First-principles data

| Compound | Space group | Case | Theory | Average DOS within approximately ±0.2 eV of the Fermi level [states/eV per atom] |
|---|---|---|---|---|
| AlSnS₂ (112̄0) | R3̄m | d_slab = 3.5 Å | HISS | 0.125 |